Calculated properties

* initially clean Ir(111) after adsorption of 5.2 S atoms per nm², 0.76 nm² cell: r2SCAN+rVV10 (remark: from a provisional projection) initial mean ICOHP of intact Ir–Ir backbonds, surface Ir later bonded to 1 added S -1.53 eV, final-state average ICOHP of the unbroken back bonds to Ir of surface Ir atoms having 1 added S neighbours -1.41 eV